Relaxed structures from a DFT study of N on O's site near the interface of amorphous Al2O3 on amorphous InGaZn4O7

They can include metastable forms and reference structures, such as a clean host or a free molecule. Learned potentials proposed many of the starting structures, and made any amorphous part.

A periodic cell (Al104Ga22In22NO309Zn88, charge -1), relaxed in HSE06:
546
Lattice="11 11 0 -11 11 0 0 0 25.5228" pbc="T T T"
Zn 3.57 4.39 0.037
Al -7.378 12.347 0.028
Al 3.62 12.347 0.028
Zn 3.566 15.394 0.035
Zn 0.56 1.342 0.192
O -2.434 7.763 0.165
Zn 0.557 12.336 0.196
O -5.481 14.883 0.164
O 5.515 14.884 0.162
O -2.438 18.76 0.166
Al -0.305 4.588 0.324
Al -0.307 15.585 0.33
Zn 2.244 6.975 0.351
Zn -0.478 7.909 0.426
Zn -5.911 8.637 0.359
Zn 5.09 8.631 0.359
Zn 2.235 17.985 0.372
Zn -0.481 18.908 0.422
Ga -4.352 11.5 0.492
Ga 6.645 11.499 0.495
O -3.992 9.732 0.559
O 7.005 9.73 0.561
In -3.421 5.829 0.66
In -3.424 16.823 0.662
O -7.797 8.846 0.767
O 3.201 8.838 0.761
O 2.995 5.616 1.418
O -4.991 7.205 1.41
O 6.009 7.201 1.413
Zn -2.38 13.291 1.422
Zn 8.62 13.295 1.417
O 2.996 16.614 1.421
O -7.045 12.864 1.686
O 3.957 12.86 1.686
O -0.568 1.556 1.825
O -0.565 12.552 1.832
O -3.231 3.98 2.057
O -0.13 4.482 2.106
O 0.86 7.607 2.091
In -3.254 8.456 2.1
In 7.745 8.452 2.101
O -4.132 12.361 2.097
O 6.867 12.363 2.1
O -3.228 14.98 2.059
O -0.129 15.479 2.113
O 0.869 18.603 2.088
In -5.284 14.197 2.264
In 5.716 14.199 2.26
Zn 4.458 6.526 2.378
Zn 4.461 17.528 2.374
O -2.355 6.586 2.541
O -2.347 17.587 2.546
Zn 1.359 5.709 2.564
Zn -8.636 8.913 2.613
Zn 2.361 8.91 2.604
Zn 1.364 16.704 2.573
Zn -0.263 10.896 2.819
Zn 10.732 10.895 2.806
O -1.469 9.368 2.94
O -1.469 20.364 2.931
O -9.32 10.694 2.997
O 1.686 10.692 3.004
Ga -7.954 11.964 3.041
Ga 3.051 11.962 3.044
Zn 0.329 2.801 3.15
Zn 0.335 13.795 3.155
O 4.861 4.875 3.304
O 4.872 15.881 3.305
Zn -0.512 7.708 3.546
Zn -0.516 18.7 3.535
In -2.072 4.831 3.638
O -7.212 7.915 3.617
O 3.785 7.918 3.614
O -4.054 9.579 3.622
O 6.945 9.581 3.621
In -2.062 15.824 3.638
O 2.175 2.458 3.783
O -6.605 11.023 3.835
O 4.401 11.02 3.839
Zn -4.703 11.648 3.849
Zn 6.303 11.647 3.85
O 2.181 13.455 3.789
O 1.948 5.473 4.438
Zn -5.72 8.942 4.44
Zn 5.277 8.944 4.439
O -5.442 13.546 4.353
O 5.541 13.549 4.358
O 1.96 16.464 4.444
In 3.42 3.867 4.64
Ga -2.375 10.009 4.58
Ga 8.625 10.005 4.576
In 3.439 14.862 4.635
O -0.801 3.401 4.677
O -0.793 14.392 4.686
Zn -5.255 5.726 4.838
O -0.737 11.157 4.793
O 10.252 11.157 4.779
Zn -5.253 16.706 4.835
O 0.902 8.375 4.873
O 0.903 19.365 4.862
O -1.049 6.3 5.016
O -1.034 17.287 5.012
Zn 2.593 7.326 5.074
Zn 2.598 18.324 5.08
O -3.43 5.026 5.281
Zn -10.058 10.294 5.296
Zn 0.959 10.303 5.311
O -3.341 11.421 5.346
O -3.424 16.021 5.277
O 7.657 11.416 5.353
O -4.67 7.375 5.567
O 6.326 7.365 5.555
In 0.376 4.837 5.732
O -2.085 8.62 5.75
Zn -6.764 11.472 5.722
Zn 4.256 11.483 5.721
In 0.389 15.824 5.736
O -2.088 19.606 5.734
Ga -2.896 6.869 5.91
Zn -1.594 12.54 5.943
Zn 9.402 12.546 5.932
Ga -2.899 17.855 5.899
O 4.633 4.634 6.081
O 4.636 15.643 6.087
O 5.071 9.745 6.198
O -5.926 9.751 6.189
O -8.612 11.223 6.195
O 2.41 11.238 6.21
In -4.562 14.205 6.189
In 6.437 14.227 6.185
In -0.29 7.927 6.612
In -0.29 18.902 6.597
O 1.795 3.598 6.66
O 1.814 14.591 6.676
O 3.237 7.739 6.843
Zn -4.388 10.828 6.91
Zn 6.618 10.808 6.914
O 3.231 18.744 6.851
Zn 1.514 1.669 7.031
O -5.657 12.462 7.013
O 5.365 12.464 7.02
Zn 1.522 12.674 7.043
O 8.175 13.463 7.142
Zn 5.326 8.133 7.234
O -2.833 13.432 7.157
Zn -5.673 8.165 7.255
O 0.547 6.165 7.42
O 0.727 9.503 7.429
Zn 2.79 9.597 7.447
O 0.559 17.148 7.422
O 0.693 20.494 7.42
Zn -8.246 9.599 7.456
O -0.317 1.481 7.577
O -0.299 12.479 7.597
O -2.268 6.94 7.728
O -2.252 17.921 7.707
Zn 4.68 5.116 7.971
Zn 4.685 16.135 7.975
Zn 2.321 6.79 8.23
O -4.749 15.045 8.178
O 6.255 15.061 8.19
Zn 2.324 17.788 8.236
O -4.27 9.645 8.431
O 6.755 9.637 8.441
Ga 1.973 3.832 8.525
O -5.401 6.772 8.545
O 5.601 6.755 8.535
Ga 1.972 14.843 8.535
Zn -1.294 2.868 8.551
Zn 0.051 10.838 8.648
Zn -6.767 12.199 8.598
Zn 4.24 12.196 8.587
Zn -1.316 13.852 8.553
Zn 0.014 21.838 8.627
Zn -3.689 5.644 8.843
O -8.477 13.099 8.842
Zn 6.997 13.391 8.81
O -7.19 10.311 8.928
O 3.84 10.312 8.932
O 2.557 13.126 8.9
Zn -4.031 13.389 8.851
Zn -3.702 16.614 8.869
Zn -0.743 5.725 8.975
Zn -0.755 16.711 8.973
O 3.103 5.137 9.086
In 8.326 8.505 9.132
O 3.118 16.131 9.117
In -2.71 8.542 9.164
O -2.21 4.479 9.344
O -2.213 15.46 9.342
O 0.399 4.009 9.425
O 0.399 15.013 9.426
O -1.479 10.124 9.677
O 9.478 10.135 9.675
O 2.353 7.757 9.843
O 2.326 18.752 9.846
O 5.69 12.422 9.934
O -5.325 12.39 9.951
Zn 5.698 10.236 10.089
Zn -5.319 10.267 10.106
O -2.443 13.036 10.087
O 8.562 13.057 10.082
O -9.863 10.96 10.226
O -0.521 7.12 10.286
O 1.175 10.961 10.26
O -0.567 18.143 10.258
O -3.456 7.084 10.419
Zn -5.472 7.286 10.413
Zn 5.524 7.264 10.402
O -3.465 18.092 10.406
In -8.173 9.614 10.701
In 2.855 9.614 10.702
Ga -2.431 11.361 10.811
Ga 8.551 11.377 10.808
In -8.877 12.679 10.956
In 2.147 12.689 10.984
Ga -2.572 3.694 11.117
Ga 1.12 7.255 11.077
Ga -2.589 14.67 11.139
Ga 1.072 18.261 11.063
Zn 3.493 5.067 11.244
O 4.766 8.837 11.244
O -6.251 8.851 11.237
O -3.769 10.28 11.308
O -7.345 14.156 11.323
O -4.407 14.906 11.316
Zn 3.467 16.11 11.251
Zn 0.419 4.396 11.399
Zn -0.218 9.948 11.403
O 7.16 10.406 11.375
Ga 5.406 13.482 11.401
O 6.61 14.903 11.367
Zn 0.4 15.391 11.394
Zn -0.236 20.96 11.38
Ga -5.612 13.436 11.475
O 3.703 14.184 11.489
Zn -1.999 6.959 11.728
Zn -2.032 17.96 11.743
O -1.391 4.941 11.849
O 3.489 11.319 11.824
O -1.4 15.943 11.831
O 4.948 6.137 11.947
O -7.625 11.284 11.869
O -6.058 6.152 11.953
O 1.22 8.81 12.049
O 1.697 16.768 12.043
O 1.181 19.811 12.038
O 1.73 5.761 12.062
O 0.723 13.644 12.149
O 0.708 2.642 12.151
O -1.219 11.407 12.17
O 9.775 11.42 12.157
O -1.596 19.677 12.632
O -1.561 8.645 12.654
Zn -4.53 5.317 12.789
Zn -4.545 16.256 12.801
O -2.532 2.659 12.904
O -2.508 13.671 12.907
Zn 4.76 7.841 12.986
Zn -6.291 7.873 12.988
Zn -3.237 9.576 13.028
Zn 7.753 9.605 13.029
Ga -0.821 1.958 13.101
O 5.632 12.644 13.14
Ga -0.815 12.954 13.114
N -5.461 12.695 13.216
Al 4.12 11.547 13.426
Al -6.946 11.534 13.464
O -2.992 6.243 13.623
O -2.982 17.271 13.588
Zn 0.052 8.574 13.705
Zn 0.016 19.598 13.691
Zn -1.315 5.313 13.806
Zn -1.362 16.251 13.789
O 3.038 7.535 13.89
O 2.985 18.531 13.886
Al 2.062 6.052 14.035
Al 1.978 17.074 14.037
O -4.663 8.322 14.086
O 6.355 8.332 14.124
Ga -3.929 13.396 14.101
Ga 7.117 13.438 14.123
Zn -6.666 14.091 14.118
Zn 4.306 14.264 14.101
Zn 1.544 2.708 14.151
O 2.803 4.41 14.23
Zn 1.553 13.712 14.154
O 2.731 15.443 14.23
O 0.205 17.692 14.214
O 0.274 6.677 14.259
O 4.243 10.001 14.345
O 3.18 12.675 14.283
O 6.183 15.079 14.345
O -0.399 3.799 14.399
O -6.785 9.952 14.354
O 0.191 12.253 14.422
O -7.97 12.546 14.397
O -0.399 14.775 14.406
O -4.688 15.141 14.401
O 0.1 1.29 14.474
O -3.74 10.584 14.635
O 7.225 10.646 14.624
O 1.264 9.642 14.841
Al 2.876 8.928 14.946
O 1.229 20.639 14.854
Al -3.449 7.324 14.977
Al -8.156 8.914 14.959
Al -3.398 18.32 14.969
Al -5.208 9.765 15.241
Al 5.803 9.767 15.263
Al -10.623 11.027 15.569
Al 0.388 11.012 15.563
O -3.177 12.881 15.777
O 7.794 12.899 15.778
O -1.916 18.844 15.828
O -2.004 7.85 15.863
O 4.401 5.694 16.035
O 1.894 6.003 15.998
O -1.254 10.429 15.982
O 9.722 10.438 15.985
Al -2.851 11.177 15.99
Al 8.139 11.195 15.992
Al -5.051 15.79 16.049
O 4.328 16.698 16.02
O 1.77 16.993 15.976
Al 0.142 17.736 16.033
Al -0.21 3.792 16.116
Al 3.028 4.416 16.14
Al 0.267 6.694 16.075
Al -0.218 14.819 16.125
Al 2.942 15.463 16.149
Al 5.887 15.784 16.065
O -4.213 6.379 16.224
O -6.402 14.229 16.151
O 4.602 14.254 16.174
O 1.516 3.281 16.276
O 1.508 14.265 16.273
O -4.106 17.386 16.266
O -0.855 5.443 16.613
O -7.839 8.386 16.602
O 3.198 8.426 16.592
O -5.661 11.158 16.551
O 5.337 11.172 16.566
O -0.922 16.443 16.595
O -4.696 8.879 16.696
O 6.364 8.906 16.713
O -3.59 4.175 16.979
Al -1.259 8.959 16.966
O -3.612 15.157 17.029
Al -1.257 19.98 16.977
O 0.348 8.187 17.061
O 0.943 11.545 17.06
O -10.096 11.558 17.079
Al -6.148 12.77 17.104
Al 4.851 12.792 17.122
O 0.328 19.189 17.086
O -1.148 2.908 17.244
O -1.126 13.899 17.248
Al 3.521 6.481 17.406
Al 3.516 17.505 17.421
Al 1.64 2.011 17.525
Al -2.419 5.366 17.549
Al 1.63 13.012 17.537
Al -3.022 13.54 17.507
Al 7.973 13.556 17.524
Al -2.474 16.391 17.546
O -3.259 10.964 17.729
O 7.741 11.013 17.735
Al -4.578 7.446 17.786
Al 6.431 7.471 17.813
Al 1.938 8.655 17.826
Al 1.912 19.639 17.843
O 3.103 4.718 17.937
O -7.701 12.532 17.947
O 3.06 15.743 17.936
Al -4.923 10.223 17.961
Al 6.088 10.253 17.981
O 3.298 12.544 17.953
O -4.827 13.314 18.209
O 6.18 13.349 18.214
O -5.974 6.556 18.447
O 5.025 6.586 18.452
O -3.212 6.591 18.56
O 2.42 7.191 18.618
O -3.221 17.611 18.604
O 2.424 18.195 18.644
O -1.491 9.425 18.671
O -1.516 20.431 18.679
O -8.792 10.031 18.839
O 2.225 10.031 18.845
O 1.106 2.942 18.927
O 1.103 13.945 18.936
Al -0.788 3.077 19.097
O -1.82 4.578 19.108
O -4.992 8.81 19.085
O 6.005 8.836 19.092
O -2.196 12.884 19.062
O 8.807 12.901 19.078
Al -0.801 14.08 19.093
O -1.829 15.581 19.102
Al -2.06 11.125 19.223
Al 8.945 11.142 19.236
Al -7.674 11.33 19.242
Al 3.333 11.34 19.25
O -5.918 11.105 19.316
O 5.092 11.138 19.326
Al 2.52 4.18 19.482
Al 2.51 15.189 19.487
Al -5.256 14.094 19.708
Al 5.744 14.103 19.725
O -4.544 4.695 20.062
O 1.149 5.291 20.067
Al -2.817 5.629 20.148
Al -5.805 5.933 20.087
Al 5.199 5.931 20.08
Al -0.983 8.505 20.068
O -7.05 14.107 20.109
O 3.95 14.117 20.107
O -4.548 15.686 20.059
O 1.143 16.294 20.082
Al -0.991 19.502 20.07
O 0.742 8.406 20.159
Al -2.81 16.624 20.159
O 0.735 19.412 20.159
Al 2.041 6.954 20.329
O -0.317 11.246 20.264
O 10.676 11.252 20.268
Al 2.034 17.957 20.345
Al -9.819 10.146 20.423
Al 1.187 10.143 20.423
O -1.668 7.002 20.464
O -1.647 17.99 20.479
O 3.579 5.578 20.638
Al -5.943 8.641 20.568
Al 5.057 8.64 20.571
O -3.235 10.81 20.555
O 7.764 10.821 20.56
O 3.576 16.579 20.646
Al -4.893 11.335 20.83
O -8.547 11.413 20.787
O 2.453 11.418 20.789
O -0.46 3.028 20.938
Al 6.109 11.347 20.857
O -0.471 14.026 20.937
O -7.671 8.331 20.982
O 3.329 8.328 20.973
O -5.089 13.055 21.133
O 5.905 13.069 21.148
O -5.138 7.155 21.197
O 5.865 7.154 21.195
Al 0.577 4.36 21.418
Al 0.572 15.351 21.422
O -1.475 9.188 21.646
O -1.479 20.188 21.647
Al -0.248 1.429 21.666
O -5.684 9.987 21.656
O 5.308 9.988 21.657
Al -0.252 12.425 21.659
Al -6.725 13.625 21.841
Al 4.257 13.634 21.846
O 2.19 3.765 22.042
O -2.625 5.551 22.021
O 2.192 14.758 22.043
O -2.627 16.547 22.029
O 1.844 6.636 22.133
O 1.845 17.641 22.143
Al -1.969 7.298 22.186
Al -2.587 10.491 22.223
Al 8.415 10.494 22.225
Al -1.966 18.294 22.194
O -10.05 10.079 22.363
O 0.955 10.075 22.361
Al 3.288 5.329 22.502
O -1.758 12.13 22.523
O 9.244 12.133 22.528
Al 3.287 16.332 22.509
Al -8.645 11.32 22.578
Al 2.351 11.321 22.579
Al -8.008 8.064 22.748
Al 2.988 8.061 22.739
O -7.034 12.146 22.767
O 3.961 12.15 22.77
O -6.278 15.073 22.817
O 4.718 15.078 22.821
O 1.075 1.62 22.924
O 1.069 12.62 22.923
O -0.212 4.816 22.954
O -3.361 7.931 23.01
O 7.639 7.927 23.012
O -4.15 11.319 23.005
O 6.845 11.325 22.994
O -0.21 15.809 22.96
Al -5.018 7.213 23.084
Al 5.982 7.21 23.082
O -6.78 6.818 23.167
O 4.219 6.819 23.161
Al -2.042 4.589 23.337
O -0.557 7.491 23.263
Al -2.041 15.583 23.342
O -0.556 18.492 23.272
Al -0.379 9.306 23.363
Al -5.921 10.568 23.375
Al 5.072 10.565 23.378
O -3.439 14.377 23.402
O 7.561 14.382 23.4
Al -0.38 20.308 23.366
O -7.734 9.844 23.476
O 3.266 9.843 23.474
Al -3.091 12.657 23.549
Al 7.904 12.662 23.547
Al 0.826 6.356 23.644
Al 0.829 17.356 23.652
Al 1.651 3.266 23.763
Al 1.645 14.264 23.766
O -2.028 9.946 23.888
O 8.968 9.947 23.89
Al -4.954 15.213 24.002
Al 6.046 15.216 24.002
O 2.283 5.091 24.082
O -5.241 8.865 24.08
O 5.759 8.865 24.08
O 2.278 16.088 24.083
O -4.455 5.875 24.214
O 1.944 7.868 24.205
O -4.46 16.873 24.215
O 1.947 18.867 24.216
Al -3.295 8.892 24.545
Al 7.703 8.89 24.546
O -7.982 13.737 24.756
O 3.014 13.737 24.759
Al -8.877 9.572 24.992
Al 2.123 9.57 24.987
O 0.396 3.165 25.087
O -1.919 4.747 25.117
O 0.304 9.532 25.072
O -5.949 11.412 25.074
O 5.049 11.411 25.075
O 0.394 14.161 25.094
O -1.92 15.744 25.121
O 0.303 20.534 25.075
O -2.974 12.474 25.271
O 8.016 12.476 25.269
O 0.35 6.156 25.411
O 0.348 17.153 25.417
O -8.824 11.324 25.474
O 2.176 11.321 25.474
